First-principles data

- InAl5N6 (Cm), neutral missing N atom (v_N) (site 5 of 6), 36-atom cell, μi = μi(pure element): PBE defect formation enthalpy ΔHf 4.1 eV